We ran r2SCAN+rVV10 on Pb4SnS3Se2 (Cm) (remark: doubtful) and found that its harmonic mean of the directional hole effective masses is 0.186 mₑ. We ran r2SCAN on Y2Sc8AlGaN12 (Cm) and found that its harmonic mean of the directional hole effective masses is 0.472 mₑ and its excess enthalpy over a mechanical mixture of P3m1 YSc4GaN6 and P3m1 YSc4AlN6 is 0.133 meV/atom. When SrZnO2 (strontium zinc oxide) (Pna21, orthorhombic) is calculated with PBEsol (remark: doubtful), the harmonic mean of the directional hole effective masses is 4.477 mₑ. When Ca6Si2SO (C2/m, monoclinic) is calculated with PBEsol+D3, the harmonic mean of the directional hole effective masses is 0.187 mₑ, the GH is 24.12 GPa, the Young's modulus E in the Hill approximation is 62.85 GPa, the Poisson's ratio (Hill) is 0.303, the longitudinal sound velocity vl (polycrystalline) is 5.885 km s⁻¹ and the transverse wave speed cT in a polycrystalline solid is 3.130 km s⁻¹. When B4AsP3 (P-43m, cubic) is calculated with r2SCAN, the harmonic mean of the directional hole effective masses is 0.260 mₑ, the median optical excitation energy is 6.306 eV and the excess enthalpy over a mechanical mixture of F-43m BP and F-43m BAs is 12.43 meV/atom. We ran PBEsol on Na5LiO6 (sodium lithium oxide) (R32, rhombohedral) and found that its harmonic mean of the directional hole effective masses is 2.905 mₑ and its ω_max(Γ) of the simulation cell is 768.2 1/cm. When KGaS2 (potassium gallium sulfide) (Pna21, orthorhombic) is calculated with r2SCAN, the harmonic mean of the directional hole effective masses is 1.091 mₑ. When FeSi-type OsSi (P213, cubic) is calculated with r2SCAN (remark: doubtful: two programs disagree under PBEsol), the harmonic mean of the directional hole effective masses is 0.971 mₑ.